First-principles data

## Ba3 Cl3 F6 In1(31-40) (space group P63/m, #176), 2 Cl termination above BaCl (out of BaClF6), 2 F (out of BaClF6), Ba, Ba, In, 2 Cl, BaClF4 (out of BaClF6), 6 F (out of BaClF6) and Ba, from the bulk band edges
DFT-HSE06 results
electron affinity: 1.78 eV

## iridium silicide (Ir3Si7) (space group Im-3m, #229), (211)-oriented surface, 2 Si termination above Ir3Si3, from the bulk band edges
DFT-HSE06 results
electron affinity: 3.82 eV

## SmH3 (space group P-3c1), (0001) surface, ending in 3 H over H, from the bulk band edges
DFT-r2SCAN results
remark: 4f levels left out
electron affinity: 4.48 eV

## manganese aluminum silicide (MnAlSi) (space group I4mm, #107), (001)-oriented surface, Al termination above Mn, from the bulk band edges
DFT-HSE06 results
electron affinity: 2.08 eV

## barium chromium fluoride (BaCrF5) (space group P212121, #19), (001)-oriented surface, 2 F termination above BaF, from the bulk band edges
DFT-HSE06 results
electron affinity: 1.40 eV

## Al1 N1 O2 Zn2(100) (space group Cmc21, #36), ZnO termination above AlN, from the bulk band edges
DFT-r2SCAN results
electron affinity: 3.61 eV

## LaSb5O12 (space group R-3m), (0001) surface, ending in half a plane of La over Sb, from the bulk band edges
DFT-HSE06 results
electron affinity: 2.01 eV

## calcium magnesium sulfide (Ca4MgS5) (space group Immm, #71), (011)-oriented surface, a half layer of Mg termination above S, from the bulk band edges
DFT-r2SCAN results
electron affinity: 2.50 eV

## Sr5Al2As6 (space group Pbam), (041) surface, ending in Al over As, from the bulk band edges
r2SCAN+rVV10 results
electron affinity: 3.12 eV

## BaMn2F6 (space group P-31m), (10-10) surface, ending in half a plane of BaF2 over Mn, from the bulk band edges
r2SCAN+U results
electron affinity: 2.14 eV

## ordered Ga0.75Al0.25P(100) (space group P-43m, #215), a half layer of Ga termination above 2 P, from the bulk band edges
DFT-HSE06 results
electron affinity: 3.14 eV

## ordered Mg0.4Zn0.6Se0.2S0.8(100) (space group I-4m2, #119), Mg2Zn3SeS4 termination above Mg2Zn3SeS4, from the bulk band edges
DFT-HSE06 results
electron affinity: 3.34 eV